Computed values

[rev-vdW-DF2] an antiparallel bilayer of GaSe-type AlS on H-MoTe2 in AbA CbbC stacking, sites lettered from the bottom, anions in capitals, strained to a common lattice (remark: not checked against measurements; sensitive to the choice of valence shells): energy relative to AbA BaaB stacking = 14.14 meV per unit cell, interlayer gap Δz between the interfacial atomic planes = 3.405 Å